First-principles data

1. BeCu2 (I4/mmm, #139): hybrid DFT (HSE06) density of electronic states g(E) within roughly 0.2 eV on either side of the Fermi level 0.203 states/eV per atom, Voigt–Reuss–Hill shear modulus 67.37 GPa, VRH-averaged elastic modulus E 173.8 GPa, elastic modulus C11 191.0 GPa, elastic modulus C12 105.3 GPa, elastic modulus C13 116.8 GPa
2. Ti3Pt4 (I4/mmm, #139): DFT (r2SCAN) theoretical density 13.77 g/cc, average nearest-neighbor distance ⟨dNN⟩ 2.632 angstrom, a-axis lattice constant 3.347 angstrom, Pt-site bond distance averaged over the first neighbor shell 2.872 angstrom
3. gold(III) bromide (P-1, #2), at 3 gigapascals: DD-RSH-CAM theoretical minimum direct band gap 1.750 eV
4. ZrCo2BSi (I4mm): DFT (PBEsol) basal-plane resistivity scaling figure of merit (ρ0λ) 15.11 10⁻¹⁶ Ω m², out-of-plane (c-axis) ρλ product 8.546 10⁻¹⁶ Ω m², Poisson's ratio from the Hill-averaged bulk and shear moduli 0.244, polycrystalline longitudinal elastic wave velocity vl 7.572 km s⁻¹, polycrystalline transverse sound velocity 4.406 km s⁻¹, elastic Debye temperature θD 643.8 K
5. Co2Pt2NiAl (P4mm, #99): MACE-MPA-0 (machine-learned potential) incompressibility 194 GPa
6. thallium bismuth telluride (R3m, #160): DFT (PBEsol) V/N 34 Å³/atom
7. CsI2 (C2/m, #12), under biaxial strain of -1% in the (100) plane: DFT (r2SCAN) static dielectric constant 11
8. Si2GeSn (P-4m2): r2SCAN+rVV10 ΔHf 0.1 eV per atom
9. MgAu2Ga (P4/mmm, #123): BLYP (remark: doubtful: it includes the strain energy of another functional's geometry) ΔHf -0.3 eV per atom
10. ordered MgSi0.5Sn0.5 (I4/mmm, #139): hybrid DFT (HSE06) elastic modulus C44 9.66 GPa
11. chalcopyrite beryllium silicon nitride: DFT (PBEsol) ΔHf -1.4 eV per atom
12. ZnTl2 (I4/mcm): PET-OMat-S (machine-learned potential) incompressibility 30 GPa
13. Ba3Mg5Ge4 (P-43m, #215): DFT (r2SCAN) (remark: doubtful: the cell and its end members may not have kept one structure) E_mix (ref. Mg2Ge and Ba2Ge, both Fm-3m) 133.6 meV/atom
14. ordered CsPbI2Cl0.5Br0.5 (Amm2, #38): DFT (r2SCAN) average electron effective mass 0.21 m₀
15. NaMgAgF6 (P312), on the lattice of NaMgCuF6: DFT (PBEsol) (remark: doubtful: a missing or small moment may come from starting with too little spin, or none) density of electronic states g(E) within roughly 0.2 eV on either side of the Fermi level 1.137 states/eV per atom
16. pyrite FeS2 (Pa-3), at 15 GPa: DFT (LDA) (remark: doubtful: the gap is so narrow that the bands may be crossed or inverted) theoretical energy band gap 0.1 eV
17. MgPbC4N4S4 (I-4): evGW@r2SCAN theoretical energy band gap 4.3 eV
18. Si3C (C2/m, #12): BLYP density of electronic states g(E) within roughly 0.2 eV on either side of the Fermi level 0.146 states/eV per atom
19. ordered CaCu2Te1.5Se0.5 (Cm, #8): DFT (LDA) V/N 21 Å³/atom
20. lithium potassium sulfate (F-43m, #216): DFT (PBEsol) lowest optical phonon frequency at Γ (imaginary shown as negative) -117.3 cm-1
21. Rb2AsOF5 (I4mm, #107), under biaxial strain of +0.5% in the (110) plane: DFT (PBEsol) energy difference ΔE with respect to the unstrained lattice 0.075 meV/atom, mean in-plane normal stress in the tension-positive convention 0.137 GPa
22. TaRu2Ti (Fm-3m, #225): DFT (PBEsol) (remark: without LO-TO splitting) highest Γ-point phonon frequency 219 cm-1
23. Sc6Sb2PS3 (C2/m, #12), at the lattice parameters of Sc6As2PS3: OFR2 density of electronic states g(E) within roughly 0.4 eV on either side of the Fermi level 0.387 states/eV per atom
24. AlBP2 (P-4m2, #115), (001) plane strained biaxially by +1%, remaining dimensions unchanged: hybrid DFT (HSE06) theoretical energy band gap 1.5 eV